Calculated properties

MnGa$_4$O$_8$ (C2/m) by r2SCAN+U => rms displacement along one axis at 298 K (Mn) 0.056 Å, rms displacement along one axis at 298 K (Ga) 0.062 Å, rms displacement along one axis at 298 K (O) 0.074 Å
Be$_5$Te$_3$Se$_2$ (I$\bar{4}$m2), conduction electrons by r2SCAN + spin-orbit coupling => Seebeck coefficient at 900 K (doping 1e+18 per cm³) -608 μV/K, Seebeck coefficient at 900 K (doping 1e+19 per cm³) -410 μV/K, Seebeck coefficient at 900 K (doping 1e+20 per cm³) -223 μV/K, Seebeck coefficient at 900 K (doping 1e+21 per cm³) -84 μV/K